According to r2SCAN, wurtzite AlN with 8.33% Lu on the cation sublattice ((0001) film, ε<sub>xx</sub> = ε<sub>yy</sub> = -3%, single SQS cell (Al<sub>44</sub>Lu<sub>4</sub>N<sub>48</sub>), lowest unconstrained switching pathway found, 48 f.u. switched) (remark: not checked against measurements) has a polarization switching barrier of 78.1 meV per formula unit. At the LDA level, polar orthorhombic HfO<sub>2</sub> (space group 29) with a cation-site Ti fraction of 6.25% (unstressed, one Hf<sub>30</sub>Ti<sub>2</sub>O<sub>64</sub> SQS, uniform polarization inversion, SA-type oxygen displacement across the cation planes, Pbcm structure on the path) (remark: not checked against measurements) shows a polarization switching barrier of 149.2 meV per formula unit, an E<sub>reversed</sub> − E<sub>initial</sub> (dopants fixed in place) of 0.1 meV per formula unit and a spontaneous polarisation along c, taken as half the switched charge of 67.5 μC cm⁻². According to LDA, polar orthorhombic Hf<sub>0.5</sub>Zr<sub>0.5</sub>O<sub>2</sub> (space group 29) with a cation-site Ti fraction of 6.25% (biaxially strained (-2%) (001) film, single Hf<sub>15</sub>Zr<sub>15</sub>Ti<sub>2</sub>O<sub>64</sub> SQS, coherent polarization reversal by exchange of the polar and nonpolar spacer layers) (remark: not checked against measurements) has a polarization switching barrier of 60.1 meV per formula unit, an E<sub>reversed</sub> − E<sub>initial</sub> (dopants fixed in place) of 0.1 meV per formula unit and a spontaneous polarisation along c, taken as half the switched charge of 63.4 μC cm⁻². At the PBEsol level, polar orthorhombic (Pca21) ZrO2 with Si on 3.12% of the cation sites (stress-free, one quasi-random Zr31SiO64 cell, lowest unconstrained path found for polarization reversal in 32 formula units) (remark: not checked against measurements; the path passes a structure below both polar states) shows a polarization switching barrier of 4.8 meV per formula unit. According to LDA, wurtzite GaN with 16.7% Lu on the cation sublattice (uniform switching path through layered-hexagonal, (0001) film, ε<sub>biax</sub> = +1%, one quasirandom Ga<sub>40</sub>Lu<sub>8</sub>N<sub>48</sub> cell) (remark: not checked against measurements) has a polarization switching barrier of 400.4 meV per formula unit, an E<sub>reversed</sub> − E<sub>initial</sub> (dopants fixed in place) of 1.1 meV per formula unit and a spontaneous polarisation along c, taken as half the switched charge of 121.0 μC cm⁻². According to HSE06 on r2SCAN+rVV10 geometries, wurtzite GaN with Zn on 8.33% of the cation sites and Si on 8.33% of the cation sites (stress-free, one quasi-random Ga40Zn4Si4N48 cell, lowest unconstrained path found for polarization reversal in 48 formula units) (remark: not checked against measurements) has a polarization switching barrier of 98.3 meV per formula unit. At the HSE06 on r2SCAN+rVV10 geometries level, polar orthorhombic (Pca21) ZrO2 with Mg on 3.12% of the cation sites and compensating vacancies on 1.56% of the O sites ((111) film at -2% biaxial strain, one quasi-random Zr31MgO63 cell, uniform polarization reversal with the polar and spacer layers swapping roles) (remark: not checked against measurements) shows a polarization switching barrier of 33.7 meV per formula unit. At the HSE06 on r2SCAN+rVV10 geometries level, polar orthorhombic (Pca21) ZrO2 with Gd on 6.25% of the cation sites, Ce on 3.12% of the cation sites and compensating vacancies on 1.56% of the O sites (stress-free, one quasi-random Zr29Gd2CeO63 cell, lowest unconstrained path found for polarization reversal in 32 formula units) (remark: not checked against measurements) shows a polarization switching barrier of 25.2 meV per formula unit. At the PBEsol level, Hf<sub>0.5</sub>Zr<sub>0.5</sub>O<sub>2</sub>:Ni (Pca2₁, 6.25% cation-site substitution, 3.12% of O sites vacant for charge balance) (zero stress, one Hf<sub>15</sub>Zr<sub>15</sub>Ni<sub>2</sub>O<sub>62</sub> SQS supercell, best unconstrained minimum-energy path found for switching 32 f.u.) (remark: not checked against measurements; a structure wasn't relaxed in its final electronic state; an electronic state is unsure) shows a polarization switching barrier of 22.1 meV per formula unit. At the r2SCAN level, wurtzite AlN with 16.7% Y on the cation sublattice (zero stress, one Al<sub>40</sub>Y<sub>8</sub>N<sub>48</sub> SQS supercell, best unconstrained minimum-energy path found for switching 48 f.u.) (remark: not checked against measurements) shows a polarization switching barrier of 60.0 meV per formula unit. According to LDA, polar orthorhombic (Pca21) Hf0.5Zr0.5O2 with Al on 12.5% of the cation sites, Ce on 6.25% of the cation sites and compensating vacancies on 3.12% of the O sites (stress-free, one quasi-random Hf13Zr13Al4Ce2O62 cell, uniform polarization reversal with oxygen crossing the cation planes, through Pbcm) (remark: not checked against measurements) has a polarization switching barrier of 153.0 meV per formula unit, an E<sub>reversed</sub> − E<sub>initial</sub> (dopants fixed in place) of 1.6 meV per formula unit and a spontaneous polarisation along c, taken as half the switched charge of 84.9 μC cm⁻². According to LDA, Al<sub>0.67</sub>Sc<sub>0.33</sub>N (wurtzite), O content 12.5% of anion sites, compensating cation vacancies 4.17% of cation sites (fully relaxed, one Al<sub>30</sub>Sc<sub>16</sub>N<sub>42</sub>O<sub>6</sub> SQS, uniform switching through the layered hexagonal (P6_3/mmc) structure) (remark: not checked against measurements) has a polarization switching barrier of 63.4 meV per formula unit and an E<sub>reversed</sub> − E<sub>initial</sub> (dopants fixed in place) of 22.0 meV per formula unit. At the r2SCAN level, HfO<sub>2</sub>:Sr (Pca2₁, 3.12% cation-site substitution, 1.56% of O sites vacant for charge balance) ((001) film, ε<sub>xx</sub> = ε<sub>yy</sub> = -1%, single SQS cell (Hf<sub>31</sub>SrO<sub>63</sub>), lowest unconstrained switching pathway found, 32 f.u. switched) (remark: not checked against measurements; the path passes a structure below both polar states) shows a polarization switching barrier of 33.8 meV per formula unit. At the r2SCAN+rVV10 level, wurtzite Ga<sub>0.75</sub>Sc<sub>0.25</sub>N with 2.08% Lu on the cation sublattice (fully relaxed, one Ga<sub>35</sub>Sc<sub>12</sub>LuN<sub>48</sub> SQS, uniform switching through the layered hexagonal (P6_3/mmc) structure) (remark: not checked against measurements) shows a polarization switching barrier of 256.2 meV per formula unit, an E<sub>reversed</sub> − E<sub>initial</sub> (dopants fixed in place) of 4.2 meV per formula unit and a spontaneous polarisation along c, taken as half the switched charge of 120.1 μC cm⁻². At the r2SCAN+rVV10 level, ZrO<sub>2</sub>:Al (Pca2₁, 6.25% cation-site substitution, 1.56% of O sites vacant for charge balance) ((001) film, ε<sub>xx</sub> = ε<sub>yy</sub> = 0%, single SQS cell (Zr<sub>30</sub>Al<sub>2</sub>O<sub>63</sub>), lowest unconstrained switching pathway found, 32 f.u. switched) (remark: not checked against measurements) shows a polarization switching barrier of 20.8 meV per formula unit. According to r2SCAN, Zn<sub>0.67</sub>Mg<sub>0.33</sub>O (wurtzite), Ti content 2.08% of cation sites, compensating cation vacancies 2.08% of cation sites (fully relaxed, one Zn<sub>30</sub>Mg<sub>16</sub>TiO<sub>48</sub> SQS, uniform switching through the layered hexagonal (P6_3/mmc) structure) (remark: not checked against measurements) has a polarization switching barrier of 38.8 meV per formula unit, an E<sub>reversed</sub> − E<sub>initial</sub> (dopants fixed in place) of 5.4 meV per formula unit and a spontaneous polarisation along c, taken as half the switched charge of 79.5 μC cm⁻². At the PBEsol level, Y,F-codoped polar orthorhombic HfO<sub>2</sub> (Pca2₁) with Y on 3.12% of cation sites and F on 1.56% of anion sites (mechanically free, single SQS configuration Hf<sub>31</sub>YO<sub>63</sub>F, uniform polarization flip, spacer layers turn polar and polar layers turn into spacers) (remark: not checked against measurements; another path to the same state is lower) shows a polarization switching barrier of 93.6 meV per formula unit. According to PBEsol, wurtzite GaN with 8.33% B on the cation sublattice (uniform switching path through layered-hexagonal, (0001) film, ε<sub>biax</sub> = -2%, one quasirandom Ga<sub>44</sub>B<sub>4</sub>N<sub>48</sub> cell) (remark: not checked against measurements) has a polarization switching barrier of 531.5 meV per formula unit and an E<sub>reversed</sub> − E<sub>initial</sub> (dopants fixed in place) of -0.1 meV per formula unit. According to HSE06 on r2SCAN+rVV10 geometries, polar orthorhombic (Pca21) Hf0.5Zr0.5O2 with La on 6.25% of the cation sites and compensating vacancies on 1.56% of the O sites ((001) film at -2% biaxial strain, one quasi-random Hf15Zr15La2O63 cell, uniform polarization reversal through the tetragonal structure) (remark: not checked against measurements; the tetragonal structure is distorted) has a polarization switching barrier of 54.5 meV per formula unit. At the r2SCAN level, wurtzite AlN with Y on 8.33% of the cation sites, with the dopants confined to every second basal plane (stress-free, Al44Y4N48 cell, uniform polarization reversal through the layered hexagonal structure) (remark: not checked against measurements) shows a polarization switching barrier of 263.2 meV per formula unit and an E<sub>reversed</sub> − E<sub>initial</sub> (dopants fixed in place) of 0.0 meV per formula unit. At the PBEsol level, wurtzite AlN co-doped with Be on 2.08% of cation sites and O on 2.08% of anion sites (zero stress, one Al<sub>47</sub>BeN<sub>47</sub>O SQS supercell, best unconstrained minimum-energy path found for switching 48 f.u.) (remark: not checked against measurements) shows a polarization switching barrier of 88.9 meV per formula unit. At the r2SCAN level, cation-codoped polar orthorhombic ZrO<sub>2</sub> containing La (3.12% of cation sites) and Nb (3.12% of cation sites) (fully relaxed, one Zr<sub>30</sub>LaNbO<sub>64</sub> SQS, uniform switching through the tetragonal P4_2/nmc structure) (remark: not checked against measurements) shows a polarization switching barrier of 33.5 meV per formula unit, an E<sub>reversed</sub> − E<sub>initial</sub> (dopants fixed in place) of -4.1 meV per formula unit and a spontaneous polarisation along c, taken as half the switched charge of 50.3 μC cm⁻². At the r2SCAN level, HfO<sub>2</sub>:Ca (Pca2₁, 3.12% cation-site substitution, 1.56% of O sites vacant for charge balance) ((111) film, ε<sub>xx</sub> = ε<sub>yy</sub> = +1%, single SQS cell (Hf<sub>31</sub>CaO<sub>63</sub>), lowest unconstrained switching pathway found, 32 f.u. switched) (remark: not checked against measurements) shows a polarization switching barrier of 54.4 meV per formula unit. According to r2SCAN+rVV10, polar orthorhombic (Pca21) HfO2 with W on 12.5% of the cation sites and compensating vacancies on 6.25% of the cation sites (stress-free, one quasi-random Hf26W4O64 cell, lowest unconstrained path found for polarization reversal in 32 formula units) (remark: not checked against measurements; the path passes a structure below both polar states; the saddle is unconfirmed) has a polarization switching barrier of 22.2 meV per formula unit. At the HSE06 on r2SCAN+rVV10 geometries level, Pca21-phase Hf<sub>0.5</sub>Zr<sub>0.5</sub>O<sub>2</sub> doped with 3.12% Al and 3.12% Ga (cation-site basis) and containing 1.56% compensating O vacancies (O-site basis) (zero stress, one Hf<sub>15</sub>Zr<sub>15</sub>AlGaO<sub>63</sub> SQS supercell, best unconstrained minimum-energy path found for switching 32 f.u.) (remark: not checked against measurements) shows a polarization switching barrier of 27.6 meV per formula unit. According to r2SCAN, orthorhombic Pca2₁ HfO<sub>2</sub> ((101) film, ε<sub>biax</sub> = +2%, homogeneous ferroelectric switching, oxygen-crossing path, Pbcm intermediate structure) (remark: not checked against measurements) has a polarization switching barrier of 211.9 meV per formula unit and a spontaneous polarisation along c, taken as half the switched charge of 72.4 μC cm⁻². At the r2SCAN+rVV10 level, wurtzite-structure GaN containing 12.5 at.% calcium and 12.5 at.% hafnium relative to total cations (zero stress, one Ga<sub>36</sub>Ca<sub>6</sub>Hf<sub>6</sub>N<sub>48</sub> SQS supercell, best unconstrained minimum-energy path found for switching 48 f.u.) (remark: not checked against measurements) shows a polarization switching barrier of 75.2 meV per formula unit. At the r2SCAN level, wurtzite Al0.83Sc0.17N with La on 4.17% of the cation sites (stress-free, one quasi-random Al38Sc8La2N48 cell, lowest unconstrained path found for polarization reversal in 48 formula units) (remark: not checked against measurements) shows a polarization switching barrier of 65.2 meV per formula unit. At the LDA level, polar orthorhombic ZrO<sub>2</sub> (space group 29) with a cation-site Te fraction of 12.5% (mechanically free, single SQS configuration Zr<sub>28</sub>Te<sub>4</sub>O<sub>64</sub>, uniform polarization flip, spacer layers turn polar and polar layers turn into spacers) (remark: not checked against measurements) shows a polarization switching barrier of 74.4 meV per formula unit, an E<sub>reversed</sub> − E<sub>initial</sub> (dopants fixed in place) of 6.9 meV per formula unit and a spontaneous polarisation along c, taken as half the switched charge of 47.2 μC cm⁻². According to r2SCAN+rVV10, polar orthorhombic (Pca21) HfO2 with Al on 6.25% of the cation sites and compensating vacancies on 1.56% of the O sites, with the dopants filling adjacent cation planes in turn, normal to the polar phase's b axis (stress-free, Hf30Al2O63 cell, uniform polarization reversal through the tetragonal structure) (remark: not checked against measurements) has a polarization switching barrier of 32.3 meV per formula unit, an E<sub>reversed</sub> − E<sub>initial</sub> (dopants fixed in place) of 14.6 meV per formula unit and a spontaneous polarisation along c, taken as half the switched charge of 45.7 μC cm⁻². At the LDA level, polar orthorhombic (Pca21) HfO2 with Al on 6.25% of the cation sites, Si on 3.12% of the cation sites and compensating vacancies on 1.56% of the O sites (stress-free, one quasi-random Hf29Al2SiO63 cell, uniform polarization reversal with oxygen crossing the cation planes, through Pbcm) (remark: not checked against measurements) shows a polarization switching barrier of 178.2 meV per formula unit, an E<sub>reversed</sub> − E<sub>initial</sub> (dopants fixed in place) of 23.8 meV per formula unit and a spontaneous polarisation along c, taken as half the switched charge of 78.8 μC cm⁻². According to LDA, polar orthorhombic ZrO<sub>2</sub> (space group 29) with a cation-site Te fraction of 3.12% (unstressed, one Zr<sub>31</sub>TeO<sub>64</sub> SQS, uniform polarization inversion, SA-type oxygen displacement across the cation planes, Pbcm structure on the path) (remark: not checked against measurements) has a polarization switching barrier of 137.7 meV per formula unit, an E<sub>reversed</sub> − E<sub>initial</sub> (dopants fixed in place) of 0.0 meV per formula unit and a spontaneous polarisation along c, taken as half the switched charge of 67.7 μC cm⁻².